Simulation summary

Ga2Al4N5As [Cm], C on the N site (site 2 of 5), site fraction 1/10 by HSE06 (remark: doubtful: it includes the strain energy of another functional's geometry) → substitutional energy 2.2 eV